CaAg2SiSTe3 in Cm, No. 8 was studied in GW (G0W0 from r²SCAN), where its computed smallest direct gap equals 2.279 eV.